1. InSbO4 (space group P21212): r2SCANh total magnetic moment per atom 0.00 μB/atom
2. Al3Bi2Na2F17 (space group C2/m): r²SCAN total magnetic moment per atom 0.00 μB/atom